Calculated properties

binary-encounter-Bethe (BEB) theory on G0W0 levels//ωB97X-D3(BJ) run on gaseous NiO2, name: nickel dioxide (remark: not checked against measurements; a ground state's spin is unsure) finished: total electron ionization (EI) cross-section maximum = 6.63 Å², electron energy E_max at peak ionization cross section = 110 eV
binary-encounter-Bethe (BEB) theory on G0W0 levels//ωB97X-D3(BJ) run on gaseous AlMe2(OtBu), name: (tert-butoxo)dimethylaluminium (remark: this method missed its lab check) finished: total electron ionization (EI) cross-section maximum = 23.0 Å²
binary-encounter-Bethe (BEB) theory on G0W0 levels//ωB97X-D3(BJ) run on gaseous SnMe3(SMe), name: (methanethiolato)trimethyltin (remark: this method missed its lab check) finished: total electron ionization (EI) cross-section maximum = 21.6 Å²
binary-encounter-Bethe (BEB) theory on G0W0 levels//ωB97X-D3(BJ) run on gaseous MoCp2, name: bis(cyclopentadienyl)molybdenum (remark: not checked against measurements) finished: total electron ionization (EI) cross-section maximum = 32.4 Å², electron energy E_max at peak ionization cross section = 68 eV
binary-encounter-Bethe (BEB) theory on G0W0 levels//ωB97X-D3(BJ) run on gaseous SiCl2(OtBu), name: (tert-butoxo)dichlorosilicon (remark: this method missed its lab check) finished: total electron ionization (EI) cross-section maximum = 22.6 Å²
binary-encounter-Bethe (BEB) theory on G0W0 levels//ωB97X-D3(BJ) run on gaseous Mo(vtms)(CO)4, name: tetracarbonyl(vinyltrimethylsilane)molybdenum (remark: not checked against measurements; a structure keeps a stray imaginary mode) finished: total electron ionization (EI) cross-section maximum = 36.7 Å², electron energy E_max at peak ionization cross section = 76 eV
binary-encounter-Bethe (BEB) theory on G0W0 levels//ωB97X-D3(BJ) run on gaseous YMeCl2, name: dichloro(methyl)yttrium (remark: not checked against measurements) finished: total electron ionization (EI) cross-section maximum = 15.1 Å², electron energy E_max at peak ionization cross section = 67 eV
binary-encounter-Bethe (BEB) theory on G0W0 levels//ωB97X-D3(BJ) run on gaseous RuH2Cl2, name: dichlorodihydridoruthenium (remark: not checked against measurements) finished: total electron ionization (EI) cross-section maximum = 13.3 Å², electron energy E_max at peak ionization cross section = 71 eV
binary-encounter-Bethe (BEB) theory on Hartree-Fock orbitals with an ωB97M-V threshold run on gaseous Si(NMe2)2, name: bis(dimethylamido)silicon (remark: this method missed its lab check) finished: total electron ionization (EI) cross-section maximum = 18.7 Å²
binary-encounter-Bethe (BEB) theory on G0W0 levels//ωB97X-D3(BJ) run on gaseous PFCl2, name: dichlorofluorophosphine (remark: this method missed its lab check) finished: total electron ionization (EI) cross-section maximum = 10.5 Å²
binary-encounter-Bethe (BEB) theory on Hartree-Fock orbitals with an ωB97M-V threshold run on gaseous GeH3(OtBu), name: (tert-butoxy)germane (remark: this method missed its lab check) finished: total electron ionization (EI) cross-section maximum = 16.1 Å²
binary-encounter-Bethe (BEB) theory on G0W0 levels//ωB97X-D3(BJ) run on gaseous InCl2(OtBu), name: (tert-butoxo)dichloroindium (remark: this method missed its lab check) finished: total electron ionization (EI) cross-section maximum = 23.6 Å²
binary-encounter-Bethe (BEB) theory on Hartree-Fock orbitals with an ωB97M-V threshold run on gaseous As4, name: tetraarsenic (remark: this method missed its lab check) finished: total electron ionization (EI) cross-section maximum = 16.9 Å²
binary-encounter-Bethe (BEB) theory on G0W0 levels//ωB97X-D3(BJ) run on gaseous Ir(CO)3(NO), name: tricarbonyl(nitrosyl)iridium (remark: not checked against measurements) finished: total electron ionization (EI) cross-section maximum = 18.1 Å², electron energy E_max at peak ionization cross section = 88 eV
binary-encounter-Bethe (BEB) theory on G0W0 levels//ωB97X-D3(BJ) run on gaseous TaCl4(dmae), name: tetrachloro(2-dimethylaminoethoxo)tantalum (remark: not checked against measurements) finished: total electron ionization (EI) cross-section maximum = 33.5 Å², electron energy E_max at peak ionization cross section = 72 eV
binary-encounter-Bethe (BEB) theory on G0W0 levels//ωB97X-D3(BJ) run on gaseous Sb(SiMe3)Cl2, name: dichloro(trimethylsilyl)antimony (remark: this method missed its lab check) finished: total electron ionization (EI) cross-section maximum = 25.0 Å²
binary-encounter-Bethe (BEB) theory on G0W0 levels//ωB97X-D3(BJ) run on gaseous WO2S, name: dioxosulfidotungsten (remark: not checked against measurements) finished: total electron ionization (EI) cross-section maximum = 11.7 Å², electron energy E_max at peak ionization cross section = 76 eV
binary-encounter-Bethe (BEB) theory on G0W0 levels//ωB97X-D3(BJ) run on gaseous Ta(CF3)Cl4, name: tetrachloro(trifluoromethyl)tantalum (remark: not checked against measurements) finished: total electron ionization (EI) cross-section maximum = 21.7 Å², electron energy E_max at peak ionization cross section = 82 eV
binary-encounter-Bethe (BEB) theory on G0W0 levels//ωB97X-D3(BJ) run on gaseous Mo(PMe3)2, name: bis(trimethylphosphine)molybdenum (remark: not checked against measurements) finished: total electron ionization (EI) cross-section maximum = 40.7 Å², electron energy E_max at peak ionization cross section = 59 eV
binary-encounter-Bethe (BEB) theory on G0W0 levels//ωB97X-D3(BJ) run on gaseous HfHCl3, name: trichlorohydridohafnium (remark: not checked against measurements) finished: total electron ionization (EI) cross-section maximum = 14.4 Å², electron energy E_max at peak ionization cross section = 68 eV
binary-encounter-Bethe (BEB) theory on G0W0 levels//ωB97X-D3(BJ) run on gaseous Ta(NEt2)3, name: tris(diethylamido)tantalum (remark: not checked against measurements) finished: total electron ionization (EI) cross-section maximum = 52.3 Å², electron energy E_max at peak ionization cross section = 68 eV
binary-encounter-Bethe (BEB) theory on G0W0 levels//ωB97X-D3(BJ) run on gaseous TaOF, name: fluorooxotantalum (remark: not checked against measurements; spin-contaminated) finished: total electron ionization (EI) cross-section maximum = 7.74 Å², electron energy E_max at peak ionization cross section = 82 eV
binary-encounter-Bethe (BEB) theory on G0W0 levels//ωB97X-D3(BJ) run on gaseous NiHI, name: hydridoiodonickel (remark: not checked against measurements) finished: total electron ionization (EI) cross-section maximum = 9.18 Å², electron energy E_max at peak ionization cross section = 64 eV
binary-encounter-Bethe (BEB) theory on Hartree-Fock orbitals with an ωB97M-V threshold run on gaseous Zr(tBu)(OMe)3, name: (tert-butyl)trimethoxozirconium (remark: not checked against measurements) finished: total electron ionization (EI) cross-section maximum = 27.9 Å², electron energy E_max at peak ionization cross section = 80 eV
binary-encounter-Bethe (BEB) theory on G0W0 levels//ωB97X-D3(BJ) run on gaseous TeMeBr, name: bromo(methyl)tellurium (remark: this method missed its lab check) finished: total electron ionization (EI) cross-section maximum = 13.4 Å²
binary-encounter-Bethe (BEB) theory on G0W0 levels//ωB97X-D3(BJ) run on gaseous Ir(CO)(N2), name: carbonyl(dinitrogen)iridium (remark: not checked against measurements) finished: total electron ionization (EI) cross-section maximum = 13.5 Å², electron energy E_max at peak ionization cross section = 78 eV
binary-encounter-Bethe (BEB) theory on Hartree-Fock orbitals with an ωB97M-V threshold run on gaseous SiCl3(NMe2), name: trichloro(dimethylamino)silane (remark: this method missed its lab check) finished: total electron ionization (EI) cross-section maximum = 18.7 Å²
binary-encounter-Bethe (BEB) theory on G0W0 levels//ωB97X-D3(BJ) run on gaseous YFCl2, name: dichlorofluoroyttrium (remark: not checked against measurements) finished: total electron ionization (EI) cross-section maximum = 12.1 Å², electron energy E_max at peak ionization cross section = 74 eV
binary-encounter-Bethe (BEB) theory on Hartree-Fock orbitals with an ωB97M-V threshold run on gaseous AlCl2(NHtBu), name: (tert-butylamido)dichloroaluminium (remark: this method missed its lab check) finished: total electron ionization (EI) cross-section maximum = 20.9 Å²
binary-encounter-Bethe (BEB) theory on G0W0 levels//ωB97X-D3(BJ) run on gaseous Ir(C2H4)2, name: bis(ethylene)iridium (remark: not checked against measurements) finished: total electron ionization (EI) cross-section maximum = 20.2 Å², electron energy E_max at peak ionization cross section = 68 eV
binary-encounter-Bethe (BEB) theory on G0W0 levels//ωB97X-D3(BJ) run on gaseous CHClBrI, name: bromochloroiodomethane (remark: this method missed its lab check) finished: total electron ionization (EI) cross-section maximum = 15.3 Å²
binary-encounter-Bethe (BEB) theory on Hartree-Fock orbitals with an ωB97M-V threshold run on gaseous BiF4, name: bismuth tetrafluoride (remark: this method missed its lab check; its ionization threshold is unsure) finished: total electron ionization (EI) cross-section maximum = 6.84 Å²